Q: What does r²SCAN+D3(BJ) give for an atomically thin sheet of GaTeSiAs (remark: doubtful)?
A: The electron affinity is 4.10 eV.

Task: estimate the DFT (LDA) result for an atomically thin sheet of lutetium oxybromide.
Answer: electron affinity 3.65 eV

Q: What does HSE06+D3 give for an atomically thin sheet of Po3Bi2 (bilayer, parallel stacking, Po over Po)?
A: The electron affinity is 4.39 eV.

Q: What does HSE03 give for an atomically thin sheet of NbS2H (bilayer, 0° twist, S atop H)?
A: The electron affinity is 4.12 eV.

Q: What does PBEsol+D3(BJ) give for an atomically thin sheet of ordered Ga0.5Al0.5Se0.5S0.5 (remark: doubtful)?
A: The electron affinity is 3.63 eV.

Q: What does rVV10 give for a sheet of Te2As2S?
A: The electron affinity is 4.28 eV.

Q: What does DFT (LDA) give for a sheet of Sb2SSe2 (two layers, turned 180°, Se over Se)?
A: The electron affinity is 4.93 eV.

Task: estimate the r²SCAN+D3(BJ) result for an atomically thin sheet of VSe2H (bilayer, one layer rotated by 180°, Se directly above Se).
Answer: electron affinity 4.42 eV

Task: estimate the rev-vdW-DF2 result for an atomically thin sheet of Po2Bi2S (bilayer, 0° twist, Po atop S).
Answer: electron affinity 4.63 eV

Task: estimate the rVV10 result for a sheet of BSe.
Answer: electron affinity 3.14 eV

Q: What does HSE06+D3(BJ) give for a sheet of SnHgSe2 (two layers, parallel, Se over a hollow) (remark: doubtful)?
A: The electron affinity is 4.11 eV.

Q: What does r²SCAN+D3(BJ) give for an atomically thin sheet of silicon disulfide (bilayer, one layer rotated by 180°, S directly above S)?
A: The electron affinity is 5.04 eV.

Task: estimate the HSE06+D3 result for an atomically thin sheet of gallium(II) selenide (bilayer, 0° twist, Se over deeper-lying Se).
Answer: electron affinity 3.66 eV

Q: What does r²SCAN+rVV10 give for an atomically thin sheet of ordered InSe0.5S0.5 (bilayer, 0° twist, S atop In) (remark: doubtful)?
A: The electron affinity is 4.38 eV.

Task: estimate the DFT-HSE06 result for an atomically thin sheet of Pb2Bi2S5 (bilayer, one layer rotated by 180°, S directly above S) (remark: doubtful: the run may have ended in a false, metastable or unconverged electronic or spin state).
Answer: electron affinity 5.12 eV

Task: estimate the HSE06+D3 result for an atomically thin sheet of ZrSeHI (bilayer, one layer rotated by 180°, Se directly above H) (remark: doubtful).
Answer: electron affinity 2.33 eV

Q: What does HSE06+D3 give for an atomically thin sheet of PbZnSeTe (bilayer, one layer rotated by 180°, Se directly above Te) (remark: doubtful)?
A: The electron affinity is 4.21 eV.

Task: estimate the HSE06+D3 result for an atomically thin sheet of silicon phosphide (bilayer, parallel stacking, P over P).
Answer: electron affinity 4.36 eV

Q: What does PBEsol+D3(BJ) give for an atomically thin sheet of ordered GaTe0.5Se0.5 (remark: doubtful)?
A: The electron affinity is 3.70 eV.

Task: estimate the TASK result for a sheet of Sb2S2Te (two layers, parallel, S over Sb).
Answer: electron affinity 4.42 eV

Task: estimate the DFT (LDA) result for an atomically thin sheet of scandium(III) selenide.
Answer: electron affinity 5.16 eV

Task: estimate the r²SCAN+D3(BJ) result for an atomically thin sheet of HfSSe (bilayer, 0° twist, Se atop Hf) (remark: doubtful).
Answer: electron affinity 4.97 eV

Task: estimate the DFT-HSE06 result for an atomically thin sheet of chromium sulfide chloride (bilayer, one layer rotated by 180°, Cl directly above Cr) (remark: doubtful).
Answer: electron affinity 5.53 eV

Q: What does rVV10 give for an atomically thin sheet of PbAt2 (bilayer, one layer rotated by 180°, At directly above At)?
A: The electron affinity is 4.12 eV.

Task: estimate the DFT (LDA) result for an atomically thin sheet of CaMgSbI (bilayer, 0° twist, I atop Ca).
Answer: electron affinity 3.97 eV

Task: estimate the HSE12 result for an atomically thin sheet of LaFI2.
Answer: electron affinity 3.23 eV

Task: estimate the PBEsol+D3 result for an atomically thin sheet of cadmium(II) bromide (bilayer, parallel stacking, Br over Br).
Answer: electron affinity 4.27 eV

Q: What does HLE17 give for an atomically thin sheet of germanium phosphide (bilayer, 0° twist, P atop Ge)?
A: The electron affinity is 5.55 eV.

Q: What does HSE06+D3 give for a sheet of Ca2In2S5 (two layers, parallel, S over S)?
A: The electron affinity is 4.39 eV.

Q: What does rev-vdW-DF2 give for a sheet of MgSnSi2O6 (remark: doubtful)?
A: The electron affinity is 1.57 eV.

Q: What does rVV10 give for a sheet of SrH2S2 (two layers, turned 180°, H over H)?
A: The electron affinity is 1.96 eV.

Q: What does HSE06+D3(BJ) give for an atomically thin sheet of zinc metastannate (double layer, interlayer rotation 180°, O over a subsurface O site) (remark: doubtful)?
A: The electron affinity is 5.95 eV.